DFT results

LAK run on Mg5Al3 [C2], Cd at the Mg position (Cd_Mg) (site 3 of 3), 10% Cd-doped (remark: doubtful: the k-mesh, or the interpolation on it, may be too coarse) finished: density of states N(E) averaged over approximately E_F ± 0.4 eV = 0.351 states/eV per atom
PET-OMat-S (machine-learned potential) run on In4GaB3Al2Sb10 [C2] finished: shear modulus (VRH average) = 27.05 GPa, Young's modulus (Voigt–Reuss–Hill average) = 68.96 GPa, max. Γ phonon freq. (computed cell) = 479.3 cm⁻¹, alloy formation enthalpy from the C2221 parent compounds In2Ga2AlSb5 and In2B2AlSb5 = -14.47 meV per atom, Poisson's ratio (Voigt–Reuss–Hill average) = 0.275, calculated Vickers hardness (empirical relation) = 4.085 GPa
PET-OMAD-S+D3(BJ) (machine-learned potential) run on ZrAsBr [P3m1] (remark: without LO-TO splitting) finished: highest optical phonon frequency at Γ = 269 cm⁻¹
PET-OMat-S (machine-learned potential) run on Ta2F [Fmmm], neutral vacancy on the Ta sublattice (V_Ta), tantalum-rich, 36 atoms/cell finished: ΔE_f = 1.58 eV
DFT-PBE run on LaB2C2 [P4/mbm] finished: ΔE_f = -0.50 eV/atom
DFT-PBEsol run on W2MoS4Se2, P substituting for Se (next to 2 Mo and 1 W) in a sheet, 1 in 6 (remark: doubtful: the moment doesn't fit the electron count, so bands are partly filled on this k-mesh) finished: net spin magnetisation per cell = 0.529 μB, largest atomic spin magnetic moment = 0.048 μB
rev-vdW-DF2 run on LaNbO4 [I41/a], (001) surface, 11.7 Å film (remark: doubtful: it includes the strain energy of another functional's geometry) finished: surface energy = 0.90 J/m²
LAK run on NbP (niobium phosphide) [I4_1md], (110) surface, 3.5 Å thick (remark: doubtful: it includes the strain energy of another functional's geometry) finished: surface energy = 1.92 J/m²
DFT (LDA) run on zinc-blende indium phosphide [F-43m], Ga at the In position (Ga_In), 1 of 16 replaced finished: length of lattice vector a = 5.806 Å, average distance from the impurity site to the 4 nearest atoms = 2.370 Å, volumetric strain based on volume per atom = -1.393 %
DFT (LDA) run on ordered In0.5Ga0.5As0.25Sb0.75 [P1], Cd at the Ga position (Cd_Ga) (next to 4 Sb), 1 of 8 replaced (remark: doubtful: it includes the strain energy of another functional's geometry) finished: substitution energy = 0.63 eV
PW91 run on In2GaAlO6 [R3] (remark: doubtful: it includes the strain energy of another functional's geometry) finished: alloy formation enthalpy from the R3 parent compounds In3AlO6 and Ga3AlO6 = 8.864 meV per atom
PBE+D3(BJ) run on rutile GeO2 [P42/mnm], (100) surface, 8.9 Å film finished: electron affinity (EA) = 6.11 eV
DFT (r2SCAN) run on defect stannite ZnIn2Se4 [I-42m], (101) surface, 15.3 Å film finished: ionization energy = 6.06 eV
optB88-vdW run on zinc-blende Si0.5Ge0.5 [F-43m] finished: shear modulus (VRH average) = 56.15 GPa, Young's modulus (Voigt–Reuss–Hill average) = 134.2 GPa, Poisson's ratio (Voigt–Reuss–Hill average) = 0.195, speed of sound (longitudinal, polycrystalline) = 6.229 km s⁻¹, S-wave velocity of the polycrystalline material = 3.833 km s⁻¹, elastic Debye temperature θ_D = 450.2 K
hybrid DFT (HSE06) run on YAl5N6 [P3m1], Pb at the Al position (Pb_Al) (site 2 of 5), 1 of 15 replaced (remark: doubtful) finished: calculated maximum gap around the Fermi energy = 1.041 eV
DFT-PBE run on Ir2P (diiridium phosphide), film with its surfaces parallel to the (111) planes, roughly 10 Å in thickness, outermost Ir sites occupied by Co finished: magnetic moment per atom = 0.24 μ_B/atom
DFT-PBEsol run on ordered Hf0.5Zr0.5N [P4/mmm], (110) surface, 6.8 Å thick finished: work function Φ = 2.30 eV
DFT-PBE run on Ge2N2O [Cmc21], (010) surface, 8.8 Å film finished: surface energy = 1.45 J/m²
DFT (r2SCAN) run on SrAl4 [I4/mmm] finished: length of lattice vector a = 4.451 Å, lattice parameter c = 11.20 Å [measured: a = 4.46 Å (BaAl4 type (D1_3), X-ray diffraction)]
DFT-PBE run on SnWO5 [Pmc2_1], Nb at the Sn position (Nb_Sn), 1 of 4 replaced (remark: doubtful: it includes the strain energy of another functional's geometry) finished: substitution energy = -4.68 eV
DFT (r2SCAN) run on FeSe (iron selenide) [P6_3/mmc], (11-20) surface, 3.7 Å thick finished: magnetic moment per atom = 1.66 μ_B/atom
HSE03 run on ordered Cd0.5Zn0.5O [P3m1], (11-20) surface, 6.8 Å thick finished: electron affinity (EA) = 4.47 eV
DFT (r2SCAN) run on W3MoO12 [P4], Ta substituting for W (site 1 of 3), 1 in 6 finished: substitution energy = -0.22 eV
DFT-PBE run on Zr3CN2 [Immm] finished: atomic volume = 12.5 Å³ per atom
TPSS run on Li2Sr2CTe [Pmn2_1], (100) surface, 8.2 Å thick finished: ionization energy = 2.33 eV
DFT-PBEsol run on ReRu [P3m1], Pt substituting for Ru (site 3 of 5), 20% Pt finished: density of states N(E) averaged over approximately E_F ± 0.4 eV = 0.802 states/eV per atom
DFT-PBE run on ordered Sn0.2Si0.8C [R3m], neutral Sn antisite on the Si site (Sn_Si) (site 4 of 4), 40-atom supercell, referenced to the pure elements (remark: doubtful: it includes the strain energy of another functional's geometry) finished: ΔE_f = 2.90 eV
DFT-PBE run on ordered MgSn2.5Ge0.5O4 [Pm] finished: calculated energy band gap = 0.61 eV
DFT-PBEsol run on CoCuAl [F-43m], (110) surface, 9.7 Å thick finished: density of states N(E) averaged over approximately E_F ± 0.2 eV = 0.840 states/eV per atom, spin polarization near the Fermi level = -44.13 %, largest atomic spin magnetic moment = 1.031 μB
DFT-PBEsol run on ZrNbN2 [P-6m2], (11-20) surface, 4.6 Å thick finished: density of states N(E) averaged over approximately E_F ± 0.2 eV = 0.768 states/eV per atom
SevenNet-0 (machine-learned potential) run on Mn3W [Fm-3m] finished: S-wave velocity of the polycrystalline material = 1.679 km s⁻¹, elastic Debye temperature θ_D = 245.3 K
DFT-PBE run on ordered In0.2Ga0.8Sb [R3m], (11-20) surface, 8.9 Å thick finished: ionization energy = 4.55 eV